{"compound": "a-In–Ga–Zn–O with cation ratio In:Ga:Zn = 4:2:3", "system": "O atom (bonded to 2 In, 1 Ga and 1 Zn; 3.77 Å from the defect) at interstitial H (charge +1; as a hydroxyl; nearest metals Zn at 2.4 Å, Zn at 2.5 Å, Ga at 2.6 Å, In at 2.7 Å and In at 2.8 Å)", "method": "HSE06 on r2SCAN geometries", "remark": "such values missed their lab check; a learned potential made the glass", "quadrupole coupling C_Q of ¹⁷O [MHz]": -3.25}
{"compound": "gas-phase dissociative ionization e⁻ + ZnMe(CH2tBu) → Zn(CH2tBu) + CH3⁺ + 2 e⁻", "method": "ωB97M-V//ωB97X-D3(BJ)", "remark": "not checked against measurements", "thermochemical threshold energy at 0 K [eV]": 12.88}
{"compound": "gas-phase ligand exchange Ru(Me-amd)2(CO)2 + Al(CH3)3 → Ru(Me-amd)(CH3)(CO)2 + Al(Me-amd)(CH3)2", "system": "Me-amd: N,N'-dimethylacetamidinate", "method": "PW6B95-D3(BJ)//ωB97X-D3(BJ)", "remark": "not checked against measurements", "transition-state enthalpy at 298 K (relative to the separated reactants, singlet path, step 1 of 2) [kJ/mol]": -32.8}
{"compound": "the reaction SiSiSi* → Si2* + Si* on Ir(211)", "method": "rev-vdW-DF2", "remark": "the barrier may be too low, as DFT didn't follow the whole path", "Si-Si distance in the transition state (breaking bond) [Å]": 3.73, "magnitude of the transition state's imaginary frequency (rigid slab) [cm-1]": 108, "net Bader charge on the adsorbate in the transition state [e]": 2.32, "zero-point correction to the forward barrier [eV]": -0.01}
{"compound": "N segregated to the coincidence interface between Ru(0001) and Si-terminated 3C-SiC(111)", "system": "interfacial solute density of one atom per 0.76 nm², 4:3 surface cells in coincidence at 30°, SiC side strained by 1.4% and 1.4%", "method": "RPBE", "remark": "the same calculation in r2SCAN missed its lab check; an idealized interface, with no sites tried inside the SiC; includes a transfer of charge that parted faces wouldn't have", "Rice-Wang change in the work of separation per solute atom (negative if embrittling) (solute on the SiC fracture surface) [eV]": -1.28}
{"compound": "capacitor at V = 0 (film: wurtzite Al0.67Sc0.33N (0001), both electrodes: TiN (111) with Ti termination)", "system": "8 cation planes thick, ordered alloy with zigzag chains of the rarer cation, rock-salt TiN strained to fit the film, single domain, with 1/3 N added for each outermost cation at its top interface, polarized toward the top interface", "method": "PBEsol with a finer k-mesh on r2SCAN+rVV10 geometries", "remark": "not checked against measurements; the electrode is strained by up to 5.6%; includes any change in the interface's reconstruction", "energy change from the stoichiometric interface (relative to N2 at 0 K, uncorrected) [eV per N added]": -2.07}
{"compound": "the gas-phase reaction Si(OiPr)4 + NH3 → Si(NH2)(OiPr)3 + iPrOH", "method": "r2SCAN-D4//PBE0-D3(BJ)", "remark": "not checked against measurements", "reaction enthalpy at 298 K [kJ/mol]": 56.7}
{"compound": "substitutional silver impurity on a host site 3.9 Å below the stepped (10-15) face of ruthenium", "method": "RPBE on rescaled rev-vdW-DF2 geometries", "remark": "the same calculation in rev-vdW-DF2 missed its lab check on pure metals", "substitution energy (Ag taken from solid Ag, Ru returned to solid Ru) [eV]": 1.74}
{"compound": "H-covered Si(001)-2×1", "system": "band of the twist of BH2 bonded to two Ge (one mode per cell) at the reacting site after the step BH3(g) + H* → BH2* + H2(g) (at a surface Ge atom next to Ge), 2.4 nm² cell", "method": "r2SCAN+rVV10", "remark": "the product may have lower forms", "harmonic wavenumber [cm-1]": 682, "harmonic wavenumber with D in place of H [cm-1]": 493}
{"compound": "N_O in amorphous In-Ga-Zn-O (In:Ga:Zn = 1:1:2)", "system": "O site, original bond lengths In–O 2.04 Å, Zn–O 2.07 Å, Zn–O 2.10 Å, In–O 2.17 Å", "method": "r2SCAN meta-GGA", "remark": "a learned potential made the glass; not checked against measurements, and a related check on crystals missed; one site in one model", "transition level above valence band (+1/-1) [eV]": 0.81}
{"compound": "monoclinic HfO2", "space_group": "P21/c", "system": "vacancy of Hf, net spin 0 μB at charge 0 and 1 μB at charge -1", "method": "DD-r2SCAN", "remark": "a lower electronic state was found; the carrier changes its orbital on the way; one vibration describes it poorly; the host also self-traps holes; such barriers missed their lab check, and real ones can be far lower", "classical capture barrier from the configuration-coordinate curves (hole capture at charge -1) [eV]": 0.03, "Marcus capture barrier (hole capture at charge -1) [eV]": 0.09}
{"compound": "methylated amorphous SiO2 (a model of SiOCH), with 2.8 Si-CH3 and 1.4 OH per nm², carrying the product of O-H* + Ru(C6H6)(chd) → O-Ru(C6H6)(chd·H)*", "system": "reaction Ru(C6H6)(chd·H)* + H2 → Ru(chd·H)(H2)* + C6H6 (with further changes of bonds), 1.45 nm² cell", "method": "HSE06-D3(BJ)//r2SCAN+rVV10", "remark": "not checked against measurements; one patch of a glass that a learned potential made; other bonds change too; the slab may have a lower form", "reaction energy (from the separated reactants to the adsorbed products) [eV]": 0.60, "reaction energy (from the separated reactants to the separated products) [eV]": 1.16, "desorption energy of the gaseous product [eV]": 0.56}
{"compound": "loss of one H atom from adsorbed CH3CH(C)CH3 to the Al/Ni-terminated NiAl(110) surface, leaving CH3C(C)CH3* and H*", "method": "rev-vdW-DF2", "remark": "not checked against measurements", "reaction energy (each species adsorbed separately) [eV]": 0.14}
{"compound": "the reaction CH3* → CH2* + H* on Co(0001)", "method": "harmonic transition-state theory on r2SCAN+rVV10//rev-vdW-DF2", "remark": "the same calculation in rev-vdW-DF2 missed its lab check on barriers", "log10 of the forward rate constant in s⁻¹ (200 °C)": 5.6, "log10 of the forward rate constant in s⁻¹ (300 °C)": 7.0, "log10 of the forward rate constant in s⁻¹ (400 °C)": 8.0, "log10 of the backward rate constant in s⁻¹ (300 °C, per site at unit coverages)": 8.6}
{"compound": "reaction of SiF3-OPO(OH)2 (phosphosilicate glass model cluster) with OH⁻ in water to break the Si–O bond", "system": "3 additional explicit waters, etchant concentration 1 mol/L, associative mechanism, alternative to the lowest-energy path located", "method": "ωB97M-V/SMD//B3LYP-D4", "remark": "this method missed its lab check", "Gibbs energy barrier at 25 °C (largest rise from the reactants or any minimum reached first) [kJ/mol]": 28.3}
{"compound": "missing O atom at the (010) 180° domain wall of ferroelectric orthorhombic ZrO2 (space group Pca2₁)", "system": "defect of charge +2 at the 4-coordinated O site (0.25, 0.25, 0.25) in paraelectric parent coordinates, one per 54 Å² of Pbca-like wall, tetragonal pattern inverted, polar layers unshifted, oxygen traversing the cation plane as the wall advances", "method": "HSE06 on r2SCAN+rVV10 geometries", "remark": "not checked against measurements", "barrier for the same area of wall without the defect [eV]": 0.768}
{"compound": "gas-phase reaction cyclo[C(CH3)CH2CH2CH2CH] → cyclo[C(CH3)CHCH2CHCH] + H2", "method": "RPBE//PBE0-D3(BJ)", "remark": "not checked against measurements", "reaction enthalpy at 298 K [kJ/mol]": 80.7}
{"compound": "gaseous IrO2", "system": "name: iridium dioxide", "method": "B2GP-PLYP-D3(BJ)//ωB97X-D3(BJ)", "remark": "not checked against measurements", "vertical ionization energy [eV]": 10.49, "adiabatic ionization energy [eV]": 10.21, "vertical electron affinity [eV]": 3.34, "adiabatic electron affinity [eV]": 3.44, "anion vertical detachment energy [eV]": 3.41}
{"compound": "gas-phase dissociation SeMe(SH) → SeMe + SH", "method": "CCSD(T)//ωB97X-D3(BJ)", "remark": "not checked against measurements", "bond dissociation energy at 0 K [eV]": 2.36}
{"compound": "gas-phase reaction Al(CH3)2Cp → Al(CH3)2 + Cp", "method": "optB88-vdW//PBE0-D3(BJ)", "remark": "not checked against measurements", "reaction enthalpy at 298 K [kJ/mol]": 307.0}
{"compound": "amorphous TiO2 with 4.1 OH per nm²", "system": "bis(ethylcyclopentadienyl)ruthenium adsorbed on a full inhibitor layer of aniline (bound by aniline + OH* → C6H6N* + H2O; 2.7 per nm²), 1.46 nm² cell", "method": "HSE06-D3(BJ)//r2SCAN+rVV10", "remark": "not checked against measurements; one patch of a glass that a learned potential made", "molecular adsorption energy (negative if bound) [eV]": -1.23}
{"compound": "a-InGaZnO4 (low density, 5.24 g/cc)", "system": "Ga atom (with a share of the trapped electrons; neighbours O at 1.87, 1.90 and 1.92 Å; nearest metal Zn at 2.51 Å; 1.81 Å from the defect) at an O vacancy (charge 0; the missing O was bonded to 1 In, 1 Ga and 1 Zn; nearest metals Zn at 1.6 Å, Ga at 1.8 Å, In at 2.5 Å, Zn at 2.6 Å and In at 3.1 Å)", "method": "r2SCAN ΔSCF", "remark": "not checked against measurements; a learned potential made the glass", "core-level Ga 2p binding-energy shift (relative to its element's mean in the defect-free film) [eV]": -0.53}
{"compound": "Al3Sc", "space_group": "#221", "system": "free-standing (110) slab, 3.03 nm thick,, 21 atomic layers, Al-terminated on both sides, T = 300 K, transport along [001]", "method": "RPBE on rescaled r2SCAN geometries", "remark": "not checked against measurements", "ballistic conductance per width [G₀/nm]": 20.2, "ballistic conductance per cross-sectional area [×10¹⁵ S/m²]": 0.511, "ratio to the bulk's ballistic conductance per area": 0.890, "ratio to the bulk's conductivity (at the same constant relaxation time)": 0.656}
{"compound": "In-Zn-O in the amorphous phase (In:Zn at. ratio 1:5)", "system": "Zn atom (bonded to 4 O; 2.70 Å from the defect) at interstitial H (charge +1; as a hydroxyl; nearest metals Zn at 2.5 Å, Zn at 2.5 Å, Zn at 2.5 Å, Zn at 2.6 Å and Zn at 2.7 Å)", "method": "r2SCAN meta-GGA", "remark": "such values missed their lab check; a learned potential made the glass", "quadrupole coupling C_Q of ⁶⁷Zn [MHz]": 18.0, "field-gradient asymmetry η": 0.71}
{"compound": "a-Al2O3 (7.2 OH/nm²)", "system": "Mo(CO)6 adsorbed on a full inhibitor layer of benzotriazole (bound by benzotriazole + OH* → C6H4N3* + H2O; 3.6 per nm²), less one molecule per cell,, simulation cell cross-section 1.11 nm²", "method": "r2SCAN+rVV10", "remark": "not checked against measurements; includes a rearrangement of the surface; one patch of a glass that a learned potential made; the slab has a lower form", "molecular adsorption energy (negative if bound) [eV]": -0.83}
{"compound": "second transition state in the aqueous oxidation of the Ge-H bond of GeF3-H by H2O2", "system": "3 further explicit waters, etchant at 1 mol/L, multistep oxidation; at this point: H transfer", "method": "ωB97M-V/SMD//B3LYP-D4", "Ge-H Wiberg bond order (bond to the leaving group)": 0.85, "intrinsic atomic orbital charge on the central Ge [e]": 1.55, "intrinsic atomic orbital charge on the leaving H [e]": -0.14}
{"compound": "MgF2(110)", "system": "reaction Mg* + F* + Al(CH3)3(g) → Mg(CH3)* + AlF(CH3)2(g) at a top Mg atom (originally bonded to 5 F), 1.58 nm² cell", "method": "r2SCAN+rVV10", "remark": "not checked against measurements; a state may be metastable", "reaction energy of the ligand's uptake [eV]": 1.40}
{"compound": "aqueous [Mn(SO4)(H2O)5] complex", "system": "octahedral, sextet, ligand bound by 1 sulfuryl O; ligand, in any protonation state: sulfate", "method": "B3LYP-D4/C-PCM with no outer waters", "bond length from Mn to the ligand's sulfuryl O [Å]": 2.137, "shortest bond length from Mn to water [Å]": 2.223, "longest bond length from Mn to water [Å]": 2.237}
{"compound": "wurtzite GaN", "space_group": "P63mc", "system": "Mg on Ga's site next to interstitial H, charge 0, Cs symmetry, local vibrational mode: the 3rd highest of 4, a bend or wag of H across its bond to N", "method": "RPBE at r2SCAN's lattice", "harmonic wavenumber [cm-1]": 980}
{"compound": "GaAs", "system": "N_{As}, uncharged", "method": "r2SCAN meta-GGA", "displacement of N from the lattice site [Å]": 0.00}
{"compound": "CH3CH(C)CH3/γ-TiAl(110) (Al-terminated)", "method": "r2SCAN+rVV10//rev-vdW-DF2", "remark": "the same calculation in rev-vdW-DF2 missed its lab check; the slab's lower magnetic state isn't used", "formation energy (against CH4(g) and H2(g)) [eV]": 2.90}
{"compound": "ytterbium-doped o-HfO2 (Pbcn), dopant content 6.25% of cation sites, compensating oxygen-vacancy content 1.56% of oxygen sites", "system": "zero external stress, random alloy modelled by one Hf30Yb2O63 SQS", "method": "r2SCAN meta-GGA", "remark": "not checked against measurements", "energy relative to the polar Pca21 phase [meV per formula unit]": 47.9}